{"compound": "SnCdRb₂", "space_group": "#63", "method": "PET-OMAD-S (machine-learned potential)", "shear modulus (Hill average) [GPa]": 6.07, "Young's modulus (Hill average) [GPa]": 15.71, "Poisson's ratio (Hill average)": 0.294, "longitudinal speed of sound in a polycrystal [km/s]": 2.238, "transverse speed of sound in a polycrystal [km/s]": 1.209, "elastic Debye temperature [K]": 117.3}